clean AlN(10-10) surface, C atom (bonded to 3 H and C) of intact adsorbed EtSH, coverage 1.08 per nm²
functional: HSE06 ΔSCF on r2SCAN+rVV10 geometries
remark: not checked against measurements; at best metastable, as a reacted form is lower
core-level C 1s binding-energy shift (relative to C bonded to 3 H and C in gaseous EtSH): -0.41 eV

dissociative electron attachment to gas-phase Si(SiH3)Cl3 yielding Cl⁻ and Si(SiH3)Cl2
functional: ωB97M-V//ωB97X-D3(BJ)
remark: not checked against measurements
thermochemical threshold energy at 0 K: 1.07 eV

CH3C(N)NC(CH2)CHO* + O* -> CH3C(N)NC(CH2)CO* + OH* on Cu (111)
functional: harmonic transition-state theory on r2SCAN+rVV10//rev-vdW-DF2
remark: the same calculation in rev-vdW-DF2 missed its lab check on barriers
log10 of the forward rate constant in s⁻¹ (200 °C, per site at unit coverages): 3.4
log10 of the forward rate constant in s⁻¹ (300 °C, per site at unit coverages): 5.1
log10 of the forward rate constant in s⁻¹ (400 °C, per site at unit coverages): 6.3
log10 of the backward rate constant in s⁻¹ (300 °C, per site at unit coverages): 3.8

low-density amorphous structure of InGaZnO4 at 4.75 grams per cubic centimetre, H atom (neighbours Ga at 1.57 Å (which has 3 O), Zn at 2.08 Å (4 O); nearest O at 2.43 and 2.77 Å) at an O vacancy holding one H (charge -1; as H on metal; the missing O was bonded to 2 In, 1 Ga and 1 Zn; nearest metals Zn at 2.1 Å, Ga at 2.2 Å, In at 2.6 Å, Ga at 3.2 Å and In at 3.2 Å)
functional: r²SCAN
remark: such values missed their lab check, which had only other elements; a learned potential made the glass; it may ionize in a larger cell; metals trap two of the electrons, and in HSE06 such forms are almost never as stable as charge +1; includes a lasting rearrangement of the glass
quadrupole coupling C_Q of ²H: 0.081 MHz
field-gradient asymmetry η: 0.11

acid dissociation [TiCl3(OH)(H2O)2] ⇌ [TiOCl3(H2O)2]⁻ + H⁺ in water
functional: DLPNO-CCSD(T)/CBS//B3LYP-D4 plus ωB97M-V/SMD solvation with no outer waters and a literature proton hydration energy
remark: the same calculation in ωB97M-V/SMD missed its lab check; the method's mean absolute error on like measurements is 4.4 log units
pKa at 25 °C: -7.2

amorphous In-Ga-Zn-O (In:Ga:Zn = 3:2:1), O atom (neighbours Zn at 2.03 Å (which has 4 O), In at 2.19 Å (4 O), In at 2.21 Å (5 O), In at 2.23 Å (5 O); 3.51 Å from the defect) at an O vacancy (charge +1; the missing O was bonded to 3 In; nearest metals In at 2.1 Å, In at 2.2 Å, In at 2.3 Å, Ga at 3.0 Å and Ga at 3.4 Å)
functional: LAK on r2SCAN geometries
remark: not checked against measurements; a learned potential made the glass; it may ionize in a larger cell; this form is never the stable one in HSE06
isotropic ¹⁷O hyperfine coupling: -56.5 MHz
principal ¹⁷O hyperfine value (smallest in size): -49.5 MHz
principal ¹⁷O hyperfine value (middle in size): -49.7 MHz
principal ¹⁷O hyperfine value (largest in size): -70.3 MHz

Al(CH3)3F adsorbed on the Mo(110) surface
functional: rev-vdW-DF2
remark: some starts fell apart, so it may be short-lived
net Bader charge on the adsorbate: -0.71 e
work function change on adsorption (one adsorbate per 1.12 nm²): -0.23 eV
highest harmonic wavenumber of the adsorbate: 3001 cm-1

TiN [Fm-3m], isolated 0.37 nm thick (111) slab, 3 atomic layers, both faces Ti-terminated, 300 K, current along [10-1]
functional: PBEsol on rescaled r2SCAN geometries
remark: not checked against measurements
ballistic conductance per width: 5.86 G₀/nm
ballistic conductance per cross-sectional area: 1.25 ×10¹⁵ S/m²
ratio to the bulk's ballistic conductance per area: 0.983
ratio to the bulk's conductivity (at the same constant relaxation time): 0.340
share of the ballistic conductance in the better-conducting spin channel: 50 %

LaCu2Ge2 [I4/mmm], r2SCAN structure
functional: HSE06
mean Fermi velocity: 9.53 ×10⁵ m/s

c-Si, hydrogen interstitial (H(i)), net spin 1 μB at charge 0 and 0 μB at charge -1, in a metastable form at charge 0
functional: HISS
remark: one charge is never the lowest (negative U); such values missed their lab check
relaxation energy (charge 0, from the geometry of charge -1): 0.16 eV
Huang Rhys factor (charge 0, from the geometry of charge -1): 6.1
effective phonon energy (charge 0, along the 0/-1 configuration coordinate): 26 meV
relaxation energy (charge -1, from the geometry of charge 0): 0.18 eV
Huang Rhys factor (charge -1, from the geometry of charge 0): 6.8
effective phonon energy (charge -1, along the 0/-1 configuration coordinate): 26 meV

Si dangling bond (backed by three Si) with N in place of the Si near the interface of nitrided SiO2 on Si(001), 1.4 Å into the Si from interface 1
functional: HSE06
remark: one site in one model
net spin moment (charge state 0): 0.00 μB
length of the N atom's shortest bond, to Si (charge state 0): 1.829 Å
intrinsic atomic orbital (IAO) charge of the N atom (charge state 0): -0.96 e

dehydrated a-SiO2 (strained, exposed Si sites, 1.4 free OH nm⁻²), O atom (bonded to H and C; donating an H bond to O) of intact adsorbed EtCOOH, coverage 0.69 per nm²
functional: HSE06 ΔSCF on r2SCAN+rVV10 geometries
remark: not checked against measurements; one small patch, and a learned potential made the glass; the surface is metastable, as it has a lower form; at best metastable, as a reacted form is lower
core-level O 1s binding-energy shift (relative to O bonded to H and C in gaseous EtCOOH): -0.13 eV

reaction HF + Ge(OH)(GeH3)(SiH3)2 → GeH4 + GeF(OH)(SiH3)2 in aqueous solution, undissociated molecules at 1 mol/L in pure water, no explicit solvent
functional: LC-ωPBE-D3(BJ)/SMD//B3LYP-D4
remark: checked against only a few measurements; the continuum hydrates HF too weakly
Gibbs energy of reaction at 25 °C: -33.3 kJ/mol

β-Si3N4(0001) with 6.0 NH2 and 6.0 NH per nm², etch step (*N)2(*NH)Si(OH) + HF(g) → (*N)(*NH)SiF(OH) + *NH (HF breaking the Si-N back bond (to *N)), 1.50 nm² cell
functional: rev-vdW-DF2//r2SCAN+rVV10
remark: r2SCAN+rVV10 missed its lab check on barriers; a higher saddle may lie on the way
activation barrier (from the adsorbed state): 1.86 eV
transition-state energy (relative to the separated reactants): 1.18 eV
reverse barrier: 0.99 eV

fluorinated β-Ga2O3(010), θ(F) = 11.6 nm⁻², reaction Ga* + 3 F* + 2 HCl(g) → Ga vacancy + GaFCl2(g) + 2 HF(g) at a top Ga atom (originally bonded to 3 F and 2 O), 1.37 nm² cell
functional: HSE06-D3(BJ)//r2SCAN+rVV10
remark: r2SCAN+rVV10 missed its lab check on which materials etch; the surface is metastable, as it has a lower form
overall reaction energy per atom removed: 3.43 eV

bare anatase TiO2(101), reaction MoO2Cl2 → MoO2Cl* + Cl* (dissociative adsorption), 1.16 nm² cell
functional: r2SCAN+rVV10
length of the new Mo-O bond in the product: 1.82 Å
length of the new Cl-Ti bond in the product: 2.25 Å